Computed values

| Compound | Space group | Method | Result |
|---|---|---|---|
| Fr(O2)4 | Immm | r2SCAN | average volume of francium atoms by Bader partitioning 40.1 Å3; average volume of oxygen atoms by Bader partitioning 13.8 Å3 |
| cesium manganese trichloride (CsMnCl₃) | No. 166 | r2SCAN+U+rVV10 | average volume of cesium atoms by Bader partitioning 36.4 Å3; average volume of manganese atoms by Bader partitioning 11.0 Å3; average volume of chlorine atoms by Bader partitioning 30.0 Å3 |
| Rb₂Mg₅Tl₃ | No. 139 | r2SCAN | average volume of rubidium atoms by Bader partitioning 35.3 Å3; average volume of magnesium atoms by Bader partitioning 11.3 Å3; average volume of thallium atoms by Bader partitioning 60.7 Å3 |
| ZrNb7 | R-3m | r2SCAN | average volume of zirconium atoms by Bader partitioning 16.3 Å3; average volume of niobium atoms by Bader partitioning 18.9 Å3 |
| TaSe₂Br₂ | No. 2 | r2SCAN+rVV10 | average volume of tantalum atoms by Bader partitioning 13.2 Å3; average volume of selenium atoms by Bader partitioning 27.0 Å3; average volume of bromine atoms by Bader partitioning 31.1 Å3 |
| Ca2RhAg | Fm-3m | r2SCAN | average volume of calcium atoms by Bader partitioning 13.7 Å3; average volume of rhodium atoms by Bader partitioning 32.3 Å3; average volume of silver atoms by Bader partitioning 28.1 Å3 |
| thorium diselenide (ThSe₂) | No. 62 | r2SCAN+rVV10 | average volume of thorium atoms by Bader partitioning 21.2 Å3; average volume of selenium atoms by Bader partitioning 27.6 Å3 |
| Sc₂PtAg | No. 123 | r2SCAN | average volume of scandium atoms by Bader partitioning 11.0 Å3; average volume of platinum atoms by Bader partitioning 27.1 Å3; average volume of silver atoms by Bader partitioning 26.0 Å3 |
| YAlS3 | Ama2 | r2SCAN+rVV10 | average volume of yttrium atoms by Bader partitioning 14.3 Å3; average volume of aluminum atoms by Bader partitioning 5.4 Å3; average volume of sulfur atoms by Bader partitioning 34.2 Å3 |
| MgRh4Zn2Si | P4/mmm | r2SCAN | average volume of magnesium atoms by Bader partitioning 4.9 Å3; average volume of rhodium atoms by Bader partitioning 17.4 Å3; average volume of zinc atoms by Bader partitioning 10.7 Å3; average volume of silicon atoms by Bader partitioning 10.5 Å3 |
| Ba4SnBi | I41/amd | r2SCAN | average volume of barium atoms by Bader partitioning 37.1 Å3; average volume of tin atoms by Bader partitioning 76.2 Å3; average volume of bismuth atoms by Bader partitioning 71.7 Å3 |
| Mg₂Pd₈Bi | No. 71 | r2SCAN | average volume of magnesium atoms by Bader partitioning 5.5 Å3; average volume of palladium atoms by Bader partitioning 19.3 Å3; average volume of bismuth atoms by Bader partitioning 18.2 Å3 |
| PrRhSi2 | Cmcm | r2SCAN | average volume of praseodymium atoms by Bader partitioning 19.9 Å3; average volume of rhodium atoms by Bader partitioning 20.8 Å3; average volume of silicon atoms by Bader partitioning 17.4 Å3 |
| Fr₂BaP₂O₆ | No. 166 | r2SCAN | average volume of francium atoms by Bader partitioning 37.3 Å3; average volume of barium atoms by Bader partitioning 24.8 Å3; average volume of phosphorus atoms by Bader partitioning 5.5 Å3; average volume of oxygen atoms by Bader partitioning 17.5 Å3 |
| YNi₅B₂ | No. 71 | r2SCAN | average volume of yttrium atoms by Bader partitioning 13.3 Å3; average volume of nickel atoms by Bader partitioning 11.5 Å3; average volume of boron atoms by Bader partitioning 8.7 Å3 |
| SrBiO₂F | No. 11 | r2SCAN | average volume of strontium atoms by Bader partitioning 17.5 Å3; average volume of bismuth atoms by Bader partitioning 25.4 Å3; average volume of oxygen atoms by Bader partitioning 16.4 Å3; average volume of fluorine atoms by Bader partitioning 18.5 Å3 |
| Ca3LaSe4 | Cmmm | r2SCAN+rVV10 | average volume of calcium atoms by Bader partitioning 14.0 Å3; average volume of lanthanum atoms by Bader partitioning 22.8 Å3; average volume of selenium atoms by Bader partitioning 36.5 Å3 |
| BaPt₃Ge₃ | No. 223 | r2SCAN | average volume of barium atoms by Bader partitioning 28.2 Å3; average volume of platinum atoms by Bader partitioning 27.4 Å3; average volume of germanium atoms by Bader partitioning 17.3 Å3 |
| Fr₅NbS₄Cl₂ | No. 38 | r2SCAN+rVV10 | average volume of francium atoms by Bader partitioning 43.6 Å3; average volume of niobium atoms by Bader partitioning 14.7 Å3; average volume of sulfur atoms by Bader partitioning 39.1 Å3; average volume of chlorine atoms by Bader partitioning 37.5 Å3 |
| RbLiSe | No. 129 | r2SCAN+rVV10 | average volume of rubidium atoms by Bader partitioning 28.9 Å3; average volume of lithium atoms by Bader partitioning 3.9 Å3; average volume of selenium atoms by Bader partitioning 45.1 Å3 |
| C₂₈H₂₈N₂NiO₂S₄ | No. 2 | r2SCAN+rVV10 | average volume of nitrogen atoms by Bader partitioning 11.9 Å3; average volume of hydrogen atoms by Bader partitioning 6.6 Å3; average volume of nickel atoms by Bader partitioning 10.2 Å3; average volume of carbon atoms by Bader partitioning 10.5 Å3; average volume of oxygen atoms by Bader partitioning 13.0 Å3; average volume of sulfur atoms by Bader partitioning 28.2 Å3 |
| TiTaNi | No. 70 | r2SCAN | average volume of titanium atoms by Bader partitioning 11.1 Å3; average volume of tantalum atoms by Bader partitioning 18.6 Å3; average volume of nickel atoms by Bader partitioning 15.5 Å3 |
| La₃ZnSi₃ | No. 44 | r2SCAN | average volume of lanthanum atoms by Bader partitioning 25.1 Å3; average volume of zinc atoms by Bader partitioning 19.1 Å3; average volume of silicon atoms by Bader partitioning 25.8 Å3 |
| Na₂SnTeO₆ | No. 14 | r2SCAN | average volume of sodium atoms by Bader partitioning 7.6 Å3; average volume of tin atoms by Bader partitioning 9.7 Å3; average volume of tellurium atoms by Bader partitioning 8.3 Å3; average volume of oxygen atoms by Bader partitioning 13.5 Å3 |
| FeNiAs₆ | No. 12 | r2SCAN | average volume of iron atoms by Bader partitioning 11.1 Å3; average volume of nickel atoms by Bader partitioning 11.9 Å3; average volume of arsenic atoms by Bader partitioning 19.4 Å3 |
| Sr₆IrPt | No. 38 | r2SCAN+rVV10 | average volume of strontium atoms by Bader partitioning 31.6 Å3; average volume of iridium atoms by Bader partitioning 52.4 Å3; average volume of platinum atoms by Bader partitioning 50.9 Å3 |
| NaPr(SeO₄)₂ | No. 2 | r2SCAN | average volume of sodium atoms by Bader partitioning 9.4 Å3; average volume of praseodymium atoms by Bader partitioning 16.6 Å3; average volume of selenium atoms by Bader partitioning 8.1 Å3; average volume of oxygen atoms by Bader partitioning 16.1 Å3 |
| Nb2Co3Rh3 | Pmmm | r2SCAN | average volume of niobium atoms by Bader partitioning 12.2 Å3; average volume of cobalt atoms by Bader partitioning 11.8 Å3; average volume of rhodium atoms by Bader partitioning 16.0 Å3 |
| CsCuZrBr6 | C2 | r2SCAN+rVV10 | average volume of cesium atoms by Bader partitioning 40.0 Å3; average volume of copper atoms by Bader partitioning 14.8 Å3; average volume of zirconium atoms by Bader partitioning 12.9 Å3; average volume of bromine atoms by Bader partitioning 38.2 Å3 |
| Pd₂Zn | No. 10 | r2SCAN | average volume of palladium atoms by Bader partitioning 15.9 Å3; average volume of zinc atoms by Bader partitioning 11.1 Å3 |
| AmTa₂O₇ | No. 12 | r2SCAN | average volume of americium atoms by Bader partitioning 15.4 Å3; average volume of tantalum atoms by Bader partitioning 8.9 Å3; average volume of oxygen atoms by Bader partitioning 12.6 Å3 |
| Ti₃Rh₂IrGa₃ | No. 189 | r2SCAN | average volume of titanium atoms by Bader partitioning 10.1 Å3; average volume of rhodium atoms by Bader partitioning 18.9 Å3; average volume of iridium atoms by Bader partitioning 21.6 Å3; average volume of gallium atoms by Bader partitioning 14.9 Å3 |